Computed values

compound & symmetry & system & method & remark & result \\
\hline
quartz (SiO$_2$) & #154 & defect pair of a magnesium atom occupying a silicon lattice site and an interstitial lithium atom, charge 0, spin 1/2, about C1 symmetry, nucleus: O with 2 Si at 1.59 to 1.63 Å, 2.53 Å from the atom with the most spin & PBEsol on HSE06 geometries & - & isotropic ¹⁷O hyperfine constant A$_{iso}$ -0.18 MHz; ¹⁷O anisotropic HFCC A$_{aniso}$ (A∥ = A$_{iso}$ + 2A_aniso) -9.10 MHz; ¹⁷O quadrupolar coupling constant C$_Q$ -4.86 MHz; atomic spin population (Voronoi partitioning) 0.053 electrons \\
O interstitial near where HfO$_2$ meets the (0001) face of GaN & - & 3.3 Å into the GaN from interface 1, the Ga face, (0001), of GaN against HfO2, bonded to 4 Ga at charge +2, bonded to 2 Ga + 1 N at charge 0 & HSE06 & one site in one model; the defect moves or rebonds away from this site; this method missed its lab check & isotropic part of the 14N hyperfine tensor at the atom with the largest spin, charge state +1 29.4 MHz \\
ordered Mg$_{0.125}$Zn$_{0.875}$Se & #216 & copper atom occupying a magnesium lattice site, atomically ordered alloy & HSE06 & this method missed its lab check on levels & ZPL position for electron capture by a center of charge 0 1.63 eV; lattice relaxation energy for electron capture by the 0 charge state 0.21 eV; avg. phonon energy (e⁻ capture at q = 0) 24 meV; lower bound on the electron–phonon coupling strength (Huang–Rhys S) for electron capture at defect charge 0 8.7; classical CC-diagram barrier to nonradiative electron trapping by a defect of charge 0 2.42 eV; luminescence peak if a centre of charge 0 captures an electron radiatively 1.42 eV \\
bare rutile TiO2(110) & - & surface Ti atom (bonded to 5 O, and to O of the adsorbate; 1.3 Å below the adsorbate-free surface's top heavy atom; one of 2 alike) beside reacted hexafluoroacetylacetone (enol) (split into C5HF6O2 (on Ti) and H (on O)), coverage 0.87 per nm² & PBEsol ΔSCF on r2SCAN+rVV10 geometries & its lab check passed, but had no case like this; other products may be lower; less sure, as electrons probably drifted into a level that the hole pulls down; less sure for a transition metal in a compound & titanium 2p3/2 core-electron binding energy shift (ΔCEBE) from the same level in the substrate 0.16 eV \\
InGaZnO$_4$ in a low-density amorphous state at 4.75 g/cm³ & - & O atom (of a hydroxyl; neighbours Zn at 1.91 Å (which has 3 O), Ga at 1.95 Å (4 O); H at 0.972 Å; 0.97 Å from the defect) at interstitial H (charge +1; as a hydroxyl; nearest metals Zn at 2.4 Å, Ga at 2.5 Å, Zn at 2.7 Å, Zn at 3.3 Å and Zn at 3.3 Å) & r2SCAN with a full core hole & such values missed their lab check; a learned potential made the glass; includes a lasting rearrangement of the glass & defect-induced shift of the same atom's O K-edge onset 1.75 eV; O K-edge XAS centroid shift vs. the same atom in the defect-free structure 0.83 eV \\
β-phase Si$_3$N$_4$ (0001) surface functionalized with NH$_2$ at 6.0 groups/nm² and NH at 6.0 groups/nm² & - & etch step (*N)2(*NH)SiCl + HF(g) + H2O(g) → (*N)2SiClF···*NH2 + H2O(g) (HF adding across the Si-N back bond (to *NH), with H2O as the proton's relay), simulation box with 1.50 nm² in-plane area & HSE06-D3(BJ)//r2SCAN+rVV10 with a ωB97M-V cluster correction & not checked against measurements; includes a rearrangement after desorption; other bonds change too & energy required to desorb the volatile reaction product -1.12 eV \\
amorphous Nb2O5 & - & reaction Nb-O + CH3OH → Nb-OCH3 + H-O of one molecule with one Nb-O bond, at one 2.15 Å bond picked as typical, with the attacked Nb bonded to 6 O, and the leaving O to 3 Nb at angles of 118° and 131° to the bond & r2SCAN+rVV10 & barely checked against measurements; a learned potential made the glass; other bonds change too; probably about 0.2 eV too low, to judge by coupled cluster on molecules; the search is unsure in glasses with a metal; includes the molecule's move from another atom, where it may react more easily; the attacked bond doesn't fully break & activation energy relative to the molecule's lowest-energy state next to the bond 1.44 eV \\
As on Ga's site with added H near the interface of Al2O3 on cation-terminated In0.5Ga0.5As(001) & - & 0.6 Å below interface 1 on the In$_{0.5}$Ga$_{0.5}$As side, top Al$_2$O$_3$/cation-terminated In$_{0.5}$Ga$_{0.5}$As(001) interface & TASK & one site in one model; one charge is only metastable; the passivant doesn't stay bonded at the defect; the same calculation in HSE06 missed its lab check & Fermi level position above the In$_{0.5}$Ga$_{0.5}$As VBM where the stable charge state changes between 0 and -1 0.94 eV \\
clean (2 × 1) Si(001) surface & - & band of the rock of SiH3 bonded to C (mixed with the bend of SiH bonded to C and two Si; the higher in wavenumber of 2 such; one mode per cell) at the reacting site after the step SiH4(g) → SiH3* + H* (at the two atoms of one dimer (bare Si and bare C)), computational cell 2.4 nm² in area & PBEsol & not checked against measurements; another conformer than in r2SCAN+rVV10; the product may have lower forms; rough, from few k-points & IR intensity per cell summed over both in-plane directions 360 km/mol \\
Ni & Fm-3m & B migration by the interstitial mechanism, ferromagnetic & RPBE + harmonic transition-state theory & this method missed its lab check on diffusivities & log10 diffusivity (m²/s, T = 100 °C) -24.2; log10 diffusivity (m²/s, T = 400 °C) -15.9; log10 diffusivity (m²/s, T = 800 °C) -12.1; Arrhenius activation energy E$_a$ of diffusion at 400 °C 1.38 eV; log10 D$_0$ (D$_0$ in m²/s, T = 400 °C) -5.6 \\
InP & - & interstitial beryllium diffusion, path: the lowest for long-range travel, charge +2 & HSE06 & a rival form or path lies close; the same calculation in r2SCAN missed its lab check & activation volume for migration (positive when the barrier increases with pressure) -2.1 Å³; biaxial strain sensitivity of the activation energy for migration, (001) plane, tension positive, signed minimum over orientations 6 meV/%; biaxial strain sensitivity of the activation energy for migration, (001) plane, tension positive, signed maximum over orientations 12 meV/%; (∂E$_m$/∂ε)_min over orientations, uniaxial stress along [110], tension positive -24 meV/%; upper limit over orientations of the slope of hopping barrier versus tensile strain, uniaxial loading along [110] 37 meV/% \\
Y at the Σ3 (110) twist grain boundary in bcc Mo & - & one solute atom per 0.84 nm² & r2SCAN & this method missed its lab check & impurity segregation energy from substitutional solution in bulk molybdenum, energetically most favourable site (negative if bound) -0.10 eV \\